According to r²SCAN, Ga1 Sb3 Ti5 in P6_3/mcm, no. 193 has an interband imaginary permittivity ε″ at 0.5 eV of 70, an interband imaginary permittivity ε″ at 0.75 eV of 59, an interband imaginary permittivity ε″ at 1 eV of 39, an interband imaginary permittivity ε″ at 1.25 eV of 31, an interband imaginary permittivity ε″ at 1.5 eV of 22 and an interband imaginary permittivity ε″ at 2 eV of 17.